We ran PBEsol on orthorhombic As1 In3 P2 (100) in #44 (6.3 Å thick) and found that its ionization potential (IP) is 5.11 eV.
We ran PBE on a Ga_Zn center in rhombohedral Co1 O3 Zn1 in #148 (sublattice concentration 1/8) and found that its net μ_spin per cell is 7 μB and its highest spin magnetic moment among all atomic sites is 0.674 μB.
We ran WC on an ultrathin sheet of monoclinic Hf1 S2 Se2 Ti1 in #6 (1L) (remark: doubtful) and found that its workfunction is 5.51 eV.
When the (11-20) surface of Hg2Zn2S3Se in P3m1 (6.1 Å film) is calculated with PET-MAD-S 1.6 (machine-learned potential), the surface formation energy is 0.32 J/m2.
We ran PBE+D3(BJ) on a sheet of Sn5ZnO6 in Pmm2 (1 layer) and found that its mean NN distance is 2.143 Å, its vertical distance between the top and bottom atoms is 2.523 Å, its length of lattice vector a is 4.026 Å and its unit cell dimension b is 10.98 Å.
When cubic ordered Rb0.25Na0.75H in #221 is calculated with PBE, the ΔE_f is -0.09 eV/atom.
When RbNaLi2O2 in Pmn21 is calculated with PBEsol, the isotropic aggregate V_S is 2.419 km s⁻¹ and the Θ_D (elastic) is 319.1 K.
We ran PBE on the (11-20) surface of Ga3Al2As5 in R3m (4.1 Å film) and found that its mean NN distance is 2.430 Å, its slab thickness between the outermost nuclei is 2.556 Å and its shortest interatomic distance is 2.420 Å.
As measured, undoped Cu2CdSnS4 (I-42m) has a band gap of 1.37 eV. We ran HSE06 on a Cd_S (q = 0) center in stannite Cu2CdSnS4 (32-atom host supercell) (remark: doubtful) and found that its computed width of the largest electronic gap close to E_F is 0.348 eV.
Experiment gives Si0.5Ge0.5 (alloy, amorphous) an optical gap of 1.45 eV (film, hydrogenated a-Si,Ge:H, about 50 at.% Ge, glow discharge, Tauc plot). We ran LDA on wurtzite Si0.5Ge0.5 in #186 and found that its computed width of the largest electronic gap close to E_F is 0.283 eV and its computed energy gap between occupied and unoccupied states is 0.283 eV.
When orthorhombic Al2 B1 N3 in #38 is calculated with rVV10, the cell volume per atom is 11.7 Å^3/atom.
When orthorhombic Rh1 Ru11 in #38 is calculated with AM05, the electronic DOS in a window of about ±0.4 eV centered on the Fermi energy is 0.820 states/eV per atom.
When FeB-type TiSi (001) in #62 (10.0 Å thick) is calculated with r2SCAN, the electronic DOS in a window of about ±0.2 eV centered on the Fermi energy is 0.772 states/eV per atom.
We ran r2SCAN on a N_i (q = 0) center in monoclinic ordered Hf0.6Zr0.4N in #12 (30-atom host supercell) and found that its electronic DOS in a window of about ±0.4 eV centered on the Fermi energy is 0.252 states/eV per atom.
When an As_P center (next to 6 Hf and 3 Ru) in trigonal Hf1 P1 Ru1 in #157 (sublattice concentration 1/9) is calculated with PBEsol, the electronic DOS in a window of about ±0.4 eV centered on the Fermi energy is 0.498 states/eV per atom.
We ran PBEsol on a Co_Ni (q = 0) center (next to 4 Fe and 8 Ni) in tetragonal Co1 Fe1 Ni6 in #123 (32-atom host supercell) and found that its electronic DOS in a window of about ±0.4 eV centered on the Fermi energy is 1.131 states/eV per atom, its spin polarization near E_F is -66.74 %, its net μ_spin per cell is 34.68 μB and its highest spin magnetic moment among all atomic sites is 2.773 μB.